Calculated properties

When the polar Pca2₁ phase of Hf$_{0.5}$Zr$_{0.5}$O$_2$ with 12.5 cat.% Ga and 12.5 cat.% Ta (stress-free, one quasi-random Hf12Zr12Ga4Ta4O64 cell) is calculated with DFT (PBEsol), the orientationally averaged static dielectric constant, clamped cell is 26.9, the ε$_{aa}$(0) at fixed strain, a being the long axis is 21.2, the ε$_{22}$^S (static) is 30.0 and the ε$_{33}$^S (static, polar axis c) is 29.4.
When (In + V)-doped rutile TiO$_2$ (8-f.u. cell, Ti sites substituted with 1 In and 1 V) (lowest arrangement found, stress-free, space group P1, the ideal rutile cell's axes a ≤ b, single domain at 0 K and fixed strain) is calculated with DFT-LDA (remark: the same calculation in r2SCAN+rVV10 missed its lab check; the cell is polar, so this may be a frozen ferroelectric's response; undoped rutile TiO2 comes out much too soft), the ⟨ε$_s$⟩ is 61.4, the static relative permittivity along the a axis is 58.2, the static κ along the b axis is 57.8 and the total (ionic + electronic) dielectric constant in the c direction is 68.3.
When anatase TiO$_2$ with 2 W_Ti + 1 Ti vacancy per 8 f.u. (lowest arrangement found, stress-free, space group P2, the ideal anatase cell's axes a ≤ b, single domain at 0 K and fixed strain) is calculated with r2SCAN+rVV10 with PBEsol's Born charges and ε∞ (remark: this method missed its lab check; the cell is polar, so this may be a frozen ferroelectric's response), the ⟨ε$_s$⟩ is 40.3, the static relative permittivity along the a axis is 50.4, the static κ along the b axis is 50.4 and the total (ionic + electronic) dielectric constant in the c direction is 20.0.
We ran DFT-LDA on a rutile cell of 8 TiO$_2$ formula units with 2 Ti replaced with Y and 1 O atom removed (lowest arrangement found, (110) film clamped to the lattice of RuO2, space group Cm, the ideal rutile cell's axes a ≤ b, single domain at 0 K and fixed strain) (remark: the same calculation in r2SCAN+rVV10 missed its lab check; the rutile cell is partly reconstructed; for one orientation of the dopants; the cell is polar, so this may be a frozen ferroelectric's response; undoped rutile TiO2 comes out much too soft) and found that its ⟨ε$_s$⟩ is 33.1, its out-of-plane static dielectric constant is 14.5, its static relative permittivity along the a axis is 22.7, its static κ along the b axis is 28.3 and its total (ionic + electronic) dielectric constant in the c direction is 48.2.
We ran r2SCAN+rVV10 with PBEsol's Born charges and ε∞ on rutile-phase TiO$_2$ ((111) film clamped to the lattice of WO2, space group C2/c, the ideal rutile cell's axes a ≤ b, single domain at 0 K and fixed strain) (remark: this method missed its lab check; undoped rutile TiO2 comes out much too soft) and found that its ⟨ε$_s$⟩ is 90.2, its out-of-plane static dielectric constant is 98.0, its static relative permittivity along the a axis is 67.8, its static κ along the b axis is 67.8 and its total (ionic + electronic) dielectric constant in the c direction is 135.
When Y,Ti-codoped polar orthorhombic (Pca2_1) ZrO$_2$ with Y on 6.25% and Ti on 3.12% of the cation sites and compensating vacancies on 1.56% of the O sites (stress-free, one quasi-random Zr29Y2TiO63 cell) is calculated with r2SCAN+rVV10, the orientationally averaged static dielectric constant, clamped cell is 26.7, the ε$_{aa}$(0) at fixed strain, a being the long axis is 21.8, the ε$_{22}$^S (static) is 27.0 and the ε$_{33}$^S (static, polar axis c) is 31.3.
When the polar Pca2₁ phase of Hf$_{0.5}$Zr$_{0.5}$O$_2$ with 12.5 cat.% In and 12.5 cat.% Ta (stress-free, one quasi-random Hf12Zr12In4Ta4O64 cell) is calculated with r2SCAN meta-GGA, the orientationally averaged static dielectric constant, clamped cell is 24.4, the ε$_{aa}$(0) at fixed strain, a being the long axis is 20.9, the ε$_{22}$^S (static) is 26.7 and the ε$_{33}$^S (static, polar axis c) is 25.6.
When Pca2₁ Hf$_{0.5}$Zr$_{0.5}$O$_2$ with 12.5% Nd on cation sites, compensated by vacancies on 3.12% of O sites (stress-free, one quasi-random Hf14Zr14Nd4O62 cell) is calculated with r2SCAN+rVV10, the orientationally averaged static dielectric constant, clamped cell is 24.6, the ε$_{aa}$(0) at fixed strain, a being the long axis is 21.2, the ε$_{22}$^S (static) is 24.9 and the ε$_{33}$^S (static, polar axis c) is 27.6.